HSE gives HfZn₃Zr₂ in P4/mmm, #123 (remark: doubtful: it includes the strain energy of another functional's geometry) an E_form of -0.3 eV atom⁻¹.
DFT-LDA gives MgNaSb in P4/nmm, #129 an E_form of -0.5 eV atom⁻¹.